{"compound": "SiCl2F3I", "space_group": "Cmce, #64", "system": "under 1 GPa pressure", "method": "r2SCAN+D3(BJ)", "CBM effective mass [mₑ]": 1.58}
{"compound": "CsVCl6", "space_group": "F-43m, #216", "method": "SCAN", "CBM effective mass [mₑ]": 2.71}